crystal; symmetry; case; functional; remark; result
zinc-blende GeC; -; As_C defect, substitution level 1/16; r2SCAN meta-GGA; -; substitution energy E_sub 2.64 eV
Nb; Im-3m; (110) surface, 6.9 Å film; optB86b-vdW; -; density of electronic states g(E) within roughly 0.2 eV on either side of the Fermi level 1.335 states/eV per atom
cubic Ca3AsCl3; Pm-3m; O_Cl defect, substitution level 1/12; HSE06 hybrid DFT; -; "theoretical widest band gap in the vicinity of the Fermi level 2.939 eV; theoretical E_LUMO − E_HOMO 0.000 eV"
β-Ge3N4; P63/m; F_i^0 defect, 28-atom host supercell; DFT (PBE); doubtful; "total spin magnetic moment of the cell 0.183 μB; largest atomic spin magnetic moment 0.191 μB"
rhombohedral scandium aluminum nitride Sc3AlN4 (11-20); R-3m; film 7.8 angstroms in thickness; HSEsol; doubtful: the step to a band edge, which was taken from another method's bands, may not hold here; theoretical minimum direct energy gap 1.252 eV
In2AlP3; P3m1; -; PBEsol+D3; -; theoretical energy band gap 1.12 eV
alpha-MgCl2; R-3m; sheet, 2 layers; PBE+D3(BJ); -; E_vac − E_VBM 8.20 eV
monoclinic Mo2Te3S; Cm; 2D form, 2 ML; DFT-LDA; doubtful; E_vac − E_VBM 4.51 eV
AuAlSn2; P-3m1; (11-20) surface, 6.8 Å film; DFT (PBE); -; vacuum work function 4.24 eV
orthorhombic SnSiO4 (010); Cmmm; film 9.8 angstroms in thickness; DFT (PBE); -; electron affinity (EA) 5.79 eV
trigonal SnSi2Ge3; P3m1; -; DFT (PBEsol); -; "lattice constant a 4.049 Å; c-axis length 9.956 Å"
Bi4Sb2Te9; -; Bi_Sb^0 defect in a sheet, 30-atom host supercell; PBEsol+D3(BJ); -; electron affinity (EA) 4.52 eV